Task: estimate the r2SCAN+rVV10 result for TaNb in Pm-3m (remark: doubtful: it includes the strain energy of another functional's geometry).
Answer: enthalpy of mixing ΔH_mix with respect to pure Im3̄m tantalum and Im3̄m niobium 2.397 meV per atom